Within SevenNet-l3i5 (machine-learned potential), Ni3AlTe4Br4 (P1) (remark: doubtful: it includes the strain energy of another functional's geometry) is found to have an alloy formation enthalpy from the C2/m parent compounds NiTeBr and AlTeBr of 30.95 meV atom⁻¹.